r2SCAN+rVV10 run on Cs4Sb2O5(110) surface in Cm finished: surface energy per unit area = 0.36 J m-2
r2SCAN+rVV10 run on Ag2Ga2TeSe3(110) surface in C2 finished: surface energy per unit area = 0.47 J m-2
DFT-r2SCAN run on HgCd4Te5(120) surface in I-4 finished: surface energy per unit area = 0.25 J m-2
r2SCAN+rVV10 run on K3SbS3(110) surface in P2_13 finished: surface energy per unit area = 0.34 J m-2